Compound; Symmetry; System; Theory; Result
MoReS4; Pm; isolated sheet, thickness of 2 layers; rev-vdW-DF2; density of states N(E) averaged over approximately E_F ± 0.2 eV 0.502 states/eV per atom
(0001)-oriented FeCo2 surface; P-3m1; 6.2 Å thick layer; GGA-PBE; specific surface energy 2.17 J/m²
(110)-oriented CoAgAl2 surface; P4/mmm; 4.0 Å thick layer; GGA-PBEsol; net magnetic moment μ 0.13 Bohr magnetons per atom
ordered ScIn0.5Ga0.5O3; R3; point defect Sn_Ga, 1/4 substitution; GGA-PBEsol; "calculated widest gap in the density of states around E_F 2.723 eV; calculated HOMO-LUMO energy gap ΔE_HL 0.000 eV"